DFT results

Task: estimate the LAK on r2SCAN geometries result for indium-doped SiGe (F-43m) with a dopant concentration of 8.7×10²⁰ atoms/cm³ (3.7% of the silicon replaced) (ordered alloy, periodic dopants in charge state q = 0, undoped lattice parameters from r2SCAN, w/o SOC) (remark: the same calculation in HSE06 missed its lab check).
Answer: calculated change in Eg with doping (host-like valence edge to host-like conduction edge) -0.225 eV

Task: estimate the r2SCAN+rVV10//rev-vdW-DF2 result for SiClCH3 on the Ni/Si-terminated (111) surface of NiSi (remark: the same calculation in rev-vdW-DF2 missed its lab check).
Answer: formation energy relative to CH4(g), SiH4(g), HCl(g) and H2(g) -1.68 eV

Q: What does HSE06 on r2SCAN geometries give for Zn_i in amorphous LaAlO3 (q = +1, midgap Fermi level, mean over the most stable site in each supercell) (remark: not checked against measurements; a learned potential made the glass)?
A: The solution energy with a gas-phase Zn atom as reference is -0.07 eV.

Q: What does LC-ωPBE-D3(BJ)/SMD//B3LYP-D4 give for the aqueous cleavage of the Si-O bond of Si(OH)-O at a corner of the prism Si6O9, on the edge between its two triangles, whose other corners bear H (a cluster model of SiO2) by water (+3 explicit H2O, pure H2O, associative) (remark: this method missed its lab check)?
A: The Gibbs free energy of activation ΔG‡ at 25 °C for the greatest climb from the reactants or any previously reached minimum is 94.9 kJ mol⁻¹ and the log10(k_Eyring/s⁻¹) per bond at 25 °C in pure water is -3.8.

Q: What does a mean-field microkinetic model on optB88-vdW//rev-vdW-DF2 (worse than guessing on published processes) give for two-step thermal ALD of PtSi on the Si termination of PtSi(011) (axis convention b < a < c) with the Pt(CH2CHCH2)2 half-cycle followed by the SiH3N(CH3)2 half-cycle (doses: 10 Pa for 2 s then 100 Pa for 10 s, with 5 s purges) (remark: this model missed its lab check; growth from the precursor alone may be false; the model has no sink for the precursor's carbon, so any that stays limits growth; saturation is unsure, as dense layers rebuild the surface; no growth of PtSi, with solid C favoured; that may be false, as this functional puts deposition too far uphill; not yet steady; a gap in growth may be false, as a full layer can jam in the model)?
A: The net growth per cycle (GPC) of Pt at 200 °C is 0.0051 atoms/nm² and the net growth per cycle (GPC) of Si at 200 °C is 0.0051 atoms/nm².

Q: What does transition-state theory on rev-vdW-DF2//r2SCAN+rVV10 give for the reaction C8H11O2Si* + H2 → C8H12O2Si + H* at a full inhibitor layer of trimethoxy(phenyl)silane (bound by SiPh(OMe)3 + H* → SiC8H11O2* + CH4O; 2.1 per nm²) on a-SiO2 with a surface OH coverage of 4.1 per nm² (at a gas pressure of 10 Pa, in a 1.45 nm² simulation cell) (remark: r2SCAN+rVV10 missed its lab check on layers' densities and losses; one patch of a glass that a learned potential made; the slab has a lower form)?
A: The Arrhenius activation energy of the reaction from the adsorbed state at 250 °C is 2.50 eV, the lg(k/s⁻¹) for the reaction starting from the adsorbed state, 250 °C is -15.0, the decadic logarithm of the reverse reaction rate constant, k in s⁻¹, at 250 °C is -0.1 and the log10 of the reaction probability at 250 °C is -27.4.

Task: estimate the PBE0-D3(BJ) result for the gas-phase reaction Be(NH2)2 → Be(NH2) + NH2 (remark: not checked against measurements).
Answer: BDE at 298 K 470.7 kJ mol⁻¹ and ΔS(298 K, 1 bar) for the reaction 158 J/(mol K)

Task: estimate the LAK on r2SCAN geometries result for a Zn atom (neighbours O at 1.91, 1.92, 2.01 and 2.02 Å; nearest metal Ga at 2.94 Å; 3.72 Å from the defect) at an O vacancy holding one H (charge 0; as H on metal; the missing O was bonded to 2 Ga and 2 Zn; nearest metals Ga at 1.8 Å, Ga at 1.8 Å, Zn at 2.3 Å, Zn at 2.3 Å and Zn at 3.5 Å) in amorphous Ga-Zn oxide (Ga:Zn = 1:1) (remark: not checked against measurements; a learned potential made the glass; the isotropic part lacks core polarization; this form is never the stable one in HSE06).
Answer: a_iso(⁶⁷Zn) 14.5 MHz, ⁶⁷Zn hyperfine principal value (smallest in magnitude) 13.4 MHz, intermediate-magnitude ⁶⁷Zn A-tensor principal component 13.9 MHz and ⁶⁷Zn hyperfine coupling Azz (largest-magnitude principal value) 16.2 MHz

Task: estimate the r2SCAN+rVV10 result for clean p(2×2) Si(100) with tilted (buckled) surface dimers and adsorbed SiCl4 (molecular adsorbate, areal density 0.85 nm⁻²) (remark: at best metastable, as a reacted form is lower in r2SCAN+rVV10).
Answer: slab deformation energy 0.01 eV, deformation energy of the adsorbate 0.00 eV, interaction energy of adsorbate and substrate frozen in their adsorbed geometries -0.43 eV, nonlocal dispersion contribution to the adsorption energy -0.30 eV, change in zero-point energy upon adsorption 0.01 eV and highest-frequency harmonic mode of the adsorbate 619 cm⁻¹

Task: estimate the HSE06 on r2SCAN geometries result for Al_In at the (110) APB in cubic indium phosphide (InP) (space group F-43m, cubic) (after in-plane rigid-body translation from the ideal configuration, in the 0 charge state) (remark: not checked against measurements; the reference site may not be converged).
Answer: ΔE_seg (site adjacent to the fault plane, nearest position, negative = segregation favored) 0.247 eV and segregation energy at the lowest-energy site near the fault (negative = bound) 0.080 eV

Q: What does DFT-PBEsol give for interstitial sodium diffusion in zinc-blende gallium phosphide (path: the lowest for long-range travel, charge +1) (remark: a rival form or path lies close; not checked against measurements)?
A: The lowest principal value of the migration dipole tensor, P_saddle − ⟨P_ground⟩ with the ground state averaged over its orientations (positive when it dilates the lattice) is -3.6 eV, the intermediate principal component of the activation elastic dipole, saddle point minus orientation-averaged ground state (positive if it expands the crystal) is 5.7 eV and the highest principal value of the activation elastic dipole tensor (saddle point minus orientation-averaged ground state, positive for expansion) is 5.7 eV.

Task: estimate the ωB97X-D3(BJ) result for gaseous TiCpBr⁻ (quartet, anion of: bromo(cyclopentadienyl)titanium) (remark: a ground state's spin is unsure).
Answer: net Hirshfeld charge on the Ti atom -0.04 e, total Hirshfeld charge of the cyclopentadienyl group -0.52 e, net Hirshfeld charge on the Br atom -0.44 e, Hirshfeld spin population ρ_spin(Ti) 2.47, Hirshfeld ρ_spin(Cp) 0.48 and Hirshfeld spin population ρ_spin(Br) 0.05

Q: What does HSE06 on r2SCAN geometries give for an O atom (bonded to 2 In and 1 Ga; 3.23 Å from the defect) at an O vacancy (charge 0; the missing O was bonded to 1 In and 2 Zn; nearest metals Zn at 1.6 Å, In at 1.8 Å, Zn at 2.1 Å, Zn at 3.8 Å and In at 4.0 Å) in reduced-density amorphous InGaZnO4 (ρ = 5.24 g cm⁻³) (remark: such values missed their lab check; a learned potential made the glass)?
A: The ¹⁷O quadrupole coupling constant (C_Q) is 4.93 MHz.

Q: What does DFT-HSE06 give for Al+Ta co-substituted HfO2 with the tetragonal P42/nmc structure (cation-site fractions: 6.25% Al, 6.25% Ta) (zero pressure, one Hf28Al2Ta2O64 SQS) (remark: the same calculation in r2SCAN+rVV10 missed its lab check; the tetragonal cell is distorted, and is tetragonal only on average)?
A: The tr(ε^S)/3 (static, relative) is 21.8, the smallest principal component of the clamped static dielectric tensor is 16.0, the second-largest principal static permittivity at constant strain is 23.5 and the largest principal static relative permittivity ε^S is 25.7.

Task: estimate the r2SCAN+rVV10 result for Ce-doped polar orthorhombic Hf0.5Zr0.5O2 (Pca2₁) with Ce on 6.25% of cation sites ((111) layer under equibiaxial strain of +2%, one Hf15Zr15Ce2O64 special quasi-random cell, domain-wall-free switching through Pbcm with oxygen displaced across the cation layers).
Answer: mean anion displacement relative to the cations 0.768 Å and path-averaged effective charge of an anion -2.04 e

Q: What does rev-vdW-DF2 give for the reaction CH3CH2OH* → CH3CH2O* + H* on Rh(111) precovered with 6.0 Cl per nm² (1.01 nm² cell) (remark: not checked against measurements)?
A: The reaction energy with each species adsorbed separately is 0.41 eV.

Q: What does DD-r2SCAN give for strontium replacing hafnium in m-hafnium oxide (total magnetic moment 0 μB for q = 0 and 1 μB for q = -1, metastable configuration at q = 0) (remark: one charge is never the lowest (negative U); such values missed their lab check)?
A: The vertical transition energy for radiative electron capture, initial charge state 0 is 0.72 eV.

Q: What does RPBE give for an oxygen interstitial defect in monoclinic AlAu (space group P2_1/m, monoclinic) (beta = 92°) (remark: not checked against measurements; a host atom left its site as it relaxed)?
A: The formation energy relative to the most stable O site in the extreme Au-rich limit, where a native defect has zero formation energy is 0.51 eV, the formation energy relative to the most stable O site in the extreme Al-rich limit, where a native defect has zero formation energy is 1.38 eV and the defect formation energy relative to the lowest-energy O site, with chemical potentials halfway between their extremes is 0.95 eV.

Task: estimate the r2SCAN+rVV10 result for a Br atom (bonded to Si and Co of the surface; one of 2 alike) of reacted Br2 (split into 2 × Br (on Co and Si)) on (111)-oriented CoSi2 with a bare surface ending in the atomic planes Si, Co, Si (surface coverage 0.91 nm⁻²) (remark: other products may be lower).
Answer: Br–Si bond length to the surface 2.36 Å, Br–Co bond length to the surface 2.52 Å and height h above the top non-H atom of the adsorbate-free slab 1.8 Å

Q: What does r2SCAN + dilute-defect thermodynamics give for Si on W's site in W5Si3 (space group I4/mcm) (site of multiplicity 4 and symmetry -42m) (remark: not checked against measurements)?
A: The apparent activation energy of defect formation at 300 °C in the perfectly stoichiometric compound is 1.73 eV, the apparent defect formation energy at 300 °C, 0.2 at.% excess Si is 0.40 eV and the apparent defect formation energy at 300 °C, 0.2 at.% excess W is 2.23 eV.

Q: What does r2SCAN+rVV10 give for polar orthorhombic (Pca21) HfO2 with Ca on 6.25% of the cation sites and compensating vacancies on 3.12% of the O sites ((111) film at 0% biaxial strain, one quasi-random Hf30Ca2O62 cell)?
A: The average Bader charge per Ca atom is 1.58 e, the average Bader charge per Hf atom is 2.72 e and the average Bader charge per O atom is -1.37 e.

Task: estimate the HSE06 on r2SCAN geometries result for a Zn atom (with a share of the trapped electrons; neighbours O at 2.08, 2.10, 2.14 and 2.20 Å; nearest metal Zn at 2.52 Å; 4.44 Å from the defect) at interstitial H (charge -1; as a hydroxyl; nearest metals Ga at 2.4 Å, Zn at 2.5 Å, Zn at 2.5 Å, Zn at 2.6 Å and Zn at 3.0 Å) in a-GaZnO (Ga:Zn = 1:2) (remark: such values missed their lab check; a learned potential made the glass; it may ionize in a larger cell; metals trap two of the electrons, and in HSE06 such forms are almost never as stable as charge +1).
Answer: ⁶⁷Zn quadrupole coupling constant (C_Q) 18.1 MHz and quadrupolar asymmetry 0.53

Q: What does DFT-r2SCAN give for an O atom (bonded to 2 In and 1 Ga; 3.00 Å from the defect) at an O vacancy holding one H (charge -1; as H on metal; the missing O was bonded to 4 In; nearest metals Ga at 1.6 Å, In at 2.2 Å, In at 2.3 Å, In at 2.6 Å and In at 3.7 Å) in a-InGaO (In:Ga = 3:1) (remark: not checked against measurements; a learned potential made the glass; it may ionize in a larger cell; metals trap two of the electrons, and in HSE06 such forms are almost never as stable as charge +1; without the cell's charged background, about 0.2 eV higher per unit of positive charge; with the core hole its sign may differ)?
A: The initial-state O 1s core-level binding energy shift relative to the O average in the defect-free film is 0.06 eV and the initial-state contribution to the O 1s binding energy shift, referenced to the same atom with no defect present is -0.03 eV.

Q: What does LAK on r2SCAN geometries give for an O atom (bonded to 1 In, 1 Ga and 2 Zn; to 1 Ga and 2 Zn without the defect; 3.78 Å from the defect) at an O vacancy holding one H (charge -1; as H on metal; the missing O was bonded to 1 In, 2 Ga and 1 Zn; nearest metals Zn at 1.8 Å, In at 2.2 Å, Ga at 2.4 Å, Ga at 3.1 Å and Zn at 3.4 Å) in amorphous In-Ga-Zn-O (In:Ga:Zn = 1:2:1) (remark: such values missed their lab check; a learned potential made the glass; it may ionize in a larger cell; metals trap two of the electrons, and in HSE06 such forms are almost never as stable as charge +1)?
A: The ¹⁷O quadrupole coupling constant (C_Q) is 3.50 MHz.

Task: estimate the r2SCAN on r2SCAN+rVV10 geometries result for a vacuum-separated ZrO2 (100) slab containing 6 cation planes and constructed from the non-centrosymmetric orthorhombic structure (space group Pca2_1) (polar axis c, 1×2 cell, bare, doped with 2 N for O and 1 O vacancy per 51 Å² cell, dopants in the second cation layer) (remark: the same calculation in r2SCAN+rVV10 missed its lab check; the doped film is only metastable; the doped film is only metastable with the dopants in the middle).
Answer: segregation energy relative to dopants at the film center (negative when segregation is favored) -0.208 eV per N

Task: estimate the DFT-PBEsol result for a single Cu adatom on monolayer MoS2 (remark: the same calculation in r2SCAN+rVV10 missed its lab check on metal adatoms).
Answer: adatom adsorption energy, E_ads = E(slab+atom) − E(slab) − E(atom) -1.797 eV

Task: estimate the r2SCAN+SOC result for LuIrSi (space group Pnma) (r2SCAN structure, axes b < a < c).
Answer: ballistic conductance per unit area across the (001) plane 0.210 ×10¹⁵ S/m², ballistic conductance per unit area across the (100) plane 0.166 ×10¹⁵ S/m², ballistic conductance per unit area across the (010) plane 0.245 ×10¹⁵ S/m², ballistic conductance per unit area across the (110) plane 0.228 ×10¹⁵ S/m², ballistic conductance per unit area across the (101) plane 0.199 ×10¹⁵ S/m² and ballistic conductance per unit area across the (011) plane 0.248 ×10¹⁵ S/m²

Task: estimate the DFT-r2SCAN result for amorphous Ru50Zr50 with one Ru atom replaced by Al (sample mean, one value per site) (remark: this method missed its lab check; a learned potential made the glass; some hops differ from the host atom's; sites were chosen for an easy hop of the host's atom).
Answer: activation energy offset from ruthenium self-diffusion by vacancy hopping (migration energy difference minus vacancy binding energy) 0.55 eV

Q: What does HSE06 + Boltzmann transport with a constant mean free path give for Laves phase Bi2Cs (space group Fd-3m, cubic) (crystal structure from r2SCAN) (remark: the same calculation in r2SCAN missed its lab check; without dispersion, so weakly bound layers or chains may lie too far apart)?
A: The Hall carrier concentration nH at 295 K (from the magnitude of the mean RH) is 14.5 ×10²² cm⁻³ and the Hall mobility at 295 K divided by the mean free path in nm is 0.277 cm2/V·s.

Q: What does r2SCAN on r2SCAN+rVV10 geometries give for an O atom (bonded to O, and to N of the surface) of intact adsorbed O3 on amorphous Si3N4 slab terminated by NH2 (4.3 nm⁻²) and NH (4.3 nm⁻²) (surface coverage 0.86 nm⁻²) (remark: one small patch, and a learned potential made the glass; the surface is metastable, as it has a lower form; at best metastable, as a reacted form is lower; less sure, as electrons probably drifted into a level that the hole pulls down)?
A: The Bader charge of O with the core hole (hole charge included) is -0.21 e and the number of electrons gained by the adsorbate on core-hole formation from Bader analysis, which overestimates the charge transfer is 0.62.

Task: estimate the r2SCAN+rVV10 result for SiMe3(NHSiMe3) adsorbed on bare Si0.5Ge0.5(100), with buckled dimers (p(2×2)) (molecular adsorbate, areal density 0.82 nm⁻²) (remark: one random arrangement of the alloy).
Answer: d_min(N_ads-Si_surf) 2.00 Å, largest change in silicon-nitrogen bond length on adsorption 0.130 Å, largest change in silicon-carbon bond length on adsorption -0.028 Å and largest change in nitrogen-hydrogen bond length on adsorption 0.022 Å

Q: What does RPBE//rev-vdW-DF2 give for the reaction C2H4* → 2 CH2* on Si-terminated C54-TiSi2(111)?
A: The activation energy from the adsorbed reactant is 1.17 eV and the ETS relative to the gas-phase reactant is 1.04 eV.